First-principles data

Crystal	Symmetry	Case	Functional	Result
Sc3AsTe3	P2_1/m, #11	at a temperature of 300 K	r2SCAN+rVV10	lattice component of thermal conductivity (κl) 4.4 W m⁻¹ K⁻¹; lattice thermal conductivity κl in the absence of isotopic disorder 4.5 W m⁻¹ K⁻¹; lattice thermal conductivity of a polycrystal with 100 nm grains 2.7 W m⁻¹ K⁻¹; phonon thermal diffusivity Dph 3.0 mm²/s; constant-volume heat capacity 1.48 MJ/(m³ K); Cv-weighted anharmonic phonon linewidth as % of frequency 1.1
Cd2P2Se6	R-3, #148	at a temperature of 300 K	r2SCAN+rVV10	κL,a 1.7 W m⁻¹ K⁻¹; κ_lat (b axis) 1.7 W m⁻¹ K⁻¹; κ_lat (c axis) 0.54 W m⁻¹ K⁻¹